First-principles data

- bare Mo(110) versus amorphous Si3N4 with 4.3 NH2 and 4.3 NH per nm², initial uptake of tricarbonyl(cycloheptatriene)molybdenum after the inhibitor 3-hexyne (100 Pa; a full layer wherever it stays), precursor at 10 Pa: transition-state theory on r2SCAN+rVV10 (no better than guessing on published processes) (remark: this method missed its lab check on sticking probabilities; first steps on ideal surfaces, not a film's selectivity; one patch of a glass that a learned potential made; the slab has a lower form; this approach missed its lab check on selectivity; uptake on Mo(110) is rough) log10 of the uptake rate on Mo(110) over that on Si3N4 (150 °C) -11.8, log10 of the uptake rate on Mo(110) over that on Si3N4 (250 °C) -10.1, log10 of the uptake rate on Mo(110) over that on Si3N4 (350 °C) -8.9